First-principles data

Formula & Symmetry & Case & Theory & Result \\
\hline
GeCr₂SiTe₆ & R3, No. 146 & 2D form, N = 2 layers & r2SCAN & magnetization M 0.60 Bohr magnetons per atom \\
Al3GaB4N4As4 & P-6m2 & - & PBE+D3(BJ) & ρ 3.768 g/cc; ⟨d_NN⟩ 1.880 Å; length of lattice vector a 6.526 Å; c 6.566 Å; mean interatomic distance between aluminum and its 3 nearest neighbouring atoms 1.871 Å; mean interatomic distance between gallium and its 3 nearest neighbouring atoms 1.924 Å \\